First-principles data

| compound | symmetry | case | theory | remark | result | observed |
|---|---|---|---|---|---|---|
| ordered W<sub>2</sub>Si<sub>0.25</sub>Ge<sub>0.75</sub> | #89 | - | r²SCAN+SOC | - | DOS within ~0.4 eV of E<sub>F</sub> 0.622 states/eV per atom | - |
| ordered YBr<sub>2</sub>I<sub>0.5</sub>Cl<sub>0.5</sub> | #8 | - | rVV10 | - | harmonic mean of the directional hole effective masses 1.294 m_e; VRH shear modulus G 6.54 GPa; Hill-averaged Young's modulus 16.99 GPa; Poisson's ratio (Voigt–Reuss–Hill average) 0.299 | - |
| Mo1 N2 | #194 | +0.8% strain applied along the [1-100] axis | PBEsol | - | V/N 9 Å³/atom | - |
| Ge1 S12 Si5 | #5 | - | r2SCAN | - | low-frequency dielectric constant 6 | - |
| Cu1 Rh2 Sn1 | #123 | - | PET-OMat-S (machine-learned potential) | - | lowest optical-branch frequency at the BZ center (negative for an imaginary mode) 72.66 cm⁻¹ | - |
| Ba1 Ca1 Fe1 O5 Sr1 | #44 | external pressure of 8 GPa | r2SCAN | doubtful: the cell isn't fully relaxed | V/N 13 Å³/atom | - |
| Al5 Bi2 P3 | #160 | using the Al<sub>5</sub>P<sub>3</sub>Sb<sub>2</sub> cell parameters | PET-OMat-S (machine-learned potential) | - | lowest optical-branch frequency at the BZ center (negative for an imaginary mode) 21.60 cm⁻¹ | - |
| tetragonal CsAgCl<sub>2</sub> | - | - | r2SCAN | - | lowest optical-branch frequency at the BZ center (negative for an imaginary mode) 30.40 cm⁻¹ | - |
| ordered Sn<sub>0.5</sub>Ge<sub>0.1</sub>Si<sub>0.4</sub> | #44 | - | r2SCAN | - | conduction-band effective mass 0.14 m_e | - |
| LaIr2Ga2 | I4/mmm | - | vdW-DF | - | V/N 20 Å³/atom | - |
| MnFe2Ni | R-3m | - | HISS | - | calculated electronic band gap 0.0 eV | - |
| Pd1 Te1 Y2 | #160 | - | PBEsol | - | elastic stiffness constant C<sub>13</sub> 57.47 GPa; elastic stiffness constant C<sub>33</sub> 115.7 GPa; elastic stiffness constant C<sub>44</sub> 44.26 GPa; Drude ħω_p (rms average over x, y and z) 2.206 eV; ab-plane unscreened plasma frequency 2.235 eV; intraband plasma frequency ω<sub>p</sub> (E ∥ c) 2.147 eV | - |
| hexagonal WSi<sub>2</sub> | - | under biaxial strain of +2% in the (10-10) plane, other dimensions fixed | HSE06 | - | calculated smallest valence-to-conduction band gap at the same k-point 0.995 eV | - |
| Cu3Al | I4/mmm | - | LDA | - | DOS within ~0.2 eV of E<sub>F</sub> 0.308 states/eV per atom; mean Fermi velocity ⟨v<sub>F</sub>⟩ 9.696 10⁵ m/s | - |
| δ-Sb<sub>2</sub>Te | - | (10-10) in-plane biaxial strain of -0.75% | r²SCAN+D3(BJ) | - | c 17.63 Å; D<sub>calc</sub> 6.534 g/cc; mean nearest-neighbor separation 2.974 Å; minimum distance from Sb to its nearest neighbors 2.906 Å; longest center-to-vertex distance in the Sb coordination polyhedron 3.161 Å; lattice strain perpendicular to the (10-10) planes 0.619 % | unstrained Sb2Te (trigonal, P-3m1): a = 4.274, c = 17.652 Å |
| ordered Ag<sub>2</sub>Si<sub>0.5</sub>Ge<sub>0.5</sub>Se<sub>3</sub> | #8 | - | HSE06 | - | calculated electronic band gap 0.2 eV | - |
| orthorhombic perovskite YInO<sub>3</sub> | - | under biaxial strain of +1.6% in the (010) plane, other dimensions fixed | PET-OMat-S+D3(BJ) (machine-learned potential) | - | strain energy per atom 7.917 meV/atom; direction-averaged in-plane stress σ<sub>ip</sub> (positive for tension) 5.759 GPa | - |
| Al1 Ba1 In1 Se2 Te2 | #40 | - | PBEsol | doubtful | conduction-band effective mass 0.39 m_e | - |
| BaAu2Zn2 | I4/mmm | - | SOGGA | - | V/N 22 Å³/atom | - |
| AuAlS2 | R-3m | +2% biaxial strain in the (0001) plane | r2SCAN | - | unit-cell parameter a 3.608 Å; c 21.29 Å; D<sub>calc</sub> 5.982 g/cc; mean nearest-neighbor separation 2.330 Å; minimum distance from Al to its nearest neighbors 2.430 Å; longest center-to-vertex distance in the Al coordination polyhedron 2.430 Å | - |
| Bi2 O6 Pd1 Sr1 | #146 | - | BEEF-vdW | - | V/N 16 Å³/atom | - |
| Ba2 Ga1 Nb1 O6 | #225 | (111) in-plane biaxial strain of +3% | PBEsol | without LO-TO splitting | ω<sub>max</sub>(Γ) 719 cm⁻¹ | - |
| Ga2 Se2 Te1 | #8 | - | rVV10 | doubtful: the cell and its end members may not have kept one structure | ΔE<sub>mix</sub> vs. C2/m Ga<sub>2</sub>Se<sub>3</sub> and C2/m Ga<sub>2</sub>Te<sub>3</sub> 13.75 meV/atom | - |
| Pb1 Se5 Sn4 | #87 | external pressure of 8 GPa | PBEsol | - | V/N 24 Å³/atom | - |